Computed values

bismuth antimonate (0 1 0) surface (Cmmm), thickness t = 14.9 Å by DFT-PBE => mean distance to the closest neighbouring atom 2.068 Å, separation of the film's two opposite outermost atomic planes 13.36 Å, smallest interatomic separation 1.977 Å
HfZr2Si3N8 (P1) by DFT-PBEsol => mass density 5.700 g cm⁻³, mean distance to the closest neighbouring atom 1.807 Å, a 5.726 Å, b-axis length 5.751 Å, unit-cell edge length c 5.755 Å, average distance d_avg from Zr to the 4 nearest atoms 2.100 Å
Sc2O3 (R-3c), (0001) surface, 4.8 Å film by DFT-r2SCAN => ionization potential (IP) 4.09 eV
Zn3Si2GeS9, sheet by DFT-PBEsol (remark: doubtful) => work function φ 6.60 eV
ZrTaNb4N6 (Cm) by PET-MAD-S 1.6 (machine-learned potential) => bulk modulus B0 252 GPa
Sn2Pt2Se7S, sheet by DFT (LDA) (remark: doubtful: the reference from which the result counts may be unsound) => ionization potential (IP) 5.54 eV
Si4Ge3C (P-43m) by DFT (LDA) => volume per atom 17.4 Å³/atom
niobium monophosphide (I41md), P-site Se (Se_P), -2% (001) epitaxial strain, dopant fraction 1/18 by DFT-PBE (remark: doubtful) => ΔE_sub 0.64 eV
In (I4/mmm), (110) surface, 9.7 Å film by DFT-r2SCAN => surface energy σ 0.36 J m-2; vs lab value: In (I4/mmm): mean surface energy = 0.63 J/m² (generally measured just below the melting point)
D023 titanium trialuminide by DFT-PBE => formation energy per atom -0.41 eV per atom; vs lab value: TiAl3 (γ, I4/mmm): formation enthalpy = -142.3 kJ/mol, or -0.3687 eV/atom
PtSeTe (P3m1), Pt-site Sb (Sb_Pt), 25% Sb-doped by SCAN => density of states within about 0.4 eV of the Fermi energy 0.365 states/eV per atom
ordered Si0.5Ge0.5C (P-4m2) by DFT-PBE => GH 163.3 GPa, isotropic Young's modulus in the Voigt–Reuss–Hill (VRH) scheme 383.3 GPa, energy of mixing ΔE_mix (reference states: SiC and GeC, both in space group F-43m) 8.411 meV/atom, Hill-averaged Poisson ratio 0.174, polycrystalline longitudinal sound velocity 9.537 km s⁻¹, S-wave velocity of the polycrystalline material 5.993 km s⁻¹
WReO6 (P4/mmm), neutral H interstitial, 32-atom cell, from the pure elements by DFT-r2SCAN (remark: doubtful: it includes the strain energy of another functional's geometry) => formation energy E_f 1.81 eV
chalcopyrite silver selenogallate (1 1 0) surface, thickness t = 4.2 Å by DFT-HSE06 => computed band gap 3.21 eV; vs lab value: bulk AgGaSe2 (chalcopyrite, I-42d): band gap = 1.83 eV (300 K)
PbSi5C6 (Pm), neutral Si-on-C antisite (site 3 of 6), 24-atom cell by DFT-r2SCAN => mean radial displacement of the defect's first coordination shell (positive outward) 0.212 Å, maximum host-atom displacement 0.262 Å
H4NaO5P (P21/m) by DFT-PBEsol => formation energy per atom -1.69 eV per atom; vs lab value: H4NaO5P (Pna21): formation enthalpy = -438.1 kcal/mol (298 K)
N3Sc2Y (C2/m), Sc-site Ti (Ti_Sc) (site 1 of 3), 1/8 substitution by revPBE => computed HOMO-LUMO gap 0.000 eV
Y2TaNbO8 (C2), Ba substituting for Y (site 1 of 2), 1 in 4 by DFT-PBEsol => net spin magnetization integrated over the cell 0.997 Bohr magnetons, maximum local spin moment 0.144 Bohr magnetons
NaTl-type LiCd (Fd-3m), (111) surface, 15.5 Å film by DFT-PBE => surface energy σ 0.61 J m-2
Na2Se3 (Cmc21), (110) surface, 17.3 Å film by PET-MAD-S 1.6 (machine-learned potential) => surface energy σ 0.18 J m-2
AuNiSn8 (C222) by PET-OMat-S (machine-learned potential) => formation energy per atom -0.10 eV per atom
Al2Ga2O8Si (C2/m), neutral O vacancy (V_O) (next to 1 Al and 2 Si), cell size N_atoms = 39 by DFT-PBEsol => mean radial displacement of the defect's first coordination shell (positive outward) -0.057 Å, maximum host-atom displacement 0.285 Å
CoFePt2 (1 1 0) surface (Pmmm), thickness t = 4.4 Å by DFT-PBE => computed band gap 0.00 eV
CoIrSi4 (R-3m) by DFT-PBE => density of states within about 0.2 eV of the Fermi energy 0.359 states/eV per atom
CNNbZr (11-20) surface (R3m), thickness t = 8.0 Å by DFT-r2SCAN (remark: doubtful) => density of states within about 0.2 eV of the Fermi energy 0.359 states/eV per atom
Fe3Pd (1 1 0) surface (Fm-3m), thickness t = 8.3 Å by DFT-PBEsol => surface energy σ 2.16 J m-2
ordered Ba0.5Sr0.5Au5 (P6/mmm) by DFT-PBEsol (remark: doubtful: the k-mesh, or the interpolation on it, may be too coarse) => mass density 14.45 g cm⁻³, mean distance to the closest neighbouring atom 2.880 Å, a 5.634 Å, unit-cell edge length c 9.173 Å, average distance d_avg from Ba to the 18 nearest atoms 3.511 Å, average distance d_avg from Sr to the 18 nearest atoms 3.501 Å
ordered In0.5Ga0.25Al0.25As (Cm) by DFT-PBEsol => volume per atom 25.3 Å³/atom
wurtzite tin monocarbide (P63mc) by DFT-PBEsol => a 3.554 Å, unit-cell edge length c 5.817 Å, mass density 6.824 g cm⁻³, mean distance to the closest neighbouring atom 2.176 Å, average distance d_avg from Sn to the 4 nearest atoms 2.178 Å
Cs2GeCS (P-6m2), (11-20) surface, 7.1 Å film by DFT-PBEsol => mean distance to the closest neighbouring atom 2.766 Å, separation of the film's two opposite outermost atomic planes 8.464 Å, smallest interatomic separation 1.836 Å
Pb3SSeTe (11-20) surface (P3m1), thickness t = 6.5 Å by HSE06@PBE => electron affinity (EA) 3.90 eV
cristobalite-type boron arsenate (1 0 0) surface (I-4), thickness t = 6.9 Å by PBE0@PBE => ionization potential (IP) 8.75 eV